{"formula": "CsKGe2I6", "sg": "R3m", "xc": "DFT-PBEsol", "hole mass (harmonic mean over directions) [m_e]": 0.100, "highest zone-centre vibration of the computed cell [cm⁻¹]": 163.2}
{"formula": "ordered BeI1.5Br0.5", "sg": "Cm", "xc": "PBE+D3(BJ)", "hole mass (harmonic mean over directions) [m_e]": 2.119, "shear modulus (Hill average) [GPa]": 5.92, "Young's modulus (Hill average) [GPa]": 14.60, "highest zone-centre vibration of the computed cell [cm⁻¹]": 523.8, "energy of mixing from BeBr2 and BeI2 in the Ibam structure [meV/atom]": 5.637, "Poisson's ratio (Hill average)": 0.234}
{"formula": "HfTi2SiO8", "sg": "Pm", "xc": "revPBE", "hole mass (harmonic mean over directions) [m_e]": 1.863}
{"formula": "SnGeSi2O8", "sg": "P1", "xc": "SCAN", "remark": "doubtful", "hole mass (harmonic mean over directions) [m_e]": 3.175}